Crystal  Space group  Case  Method  V/N [Å^3/atom]
La4CoAg2  No. 12  under an applied pressure of 6 GPa  DFT-HSE06  24.5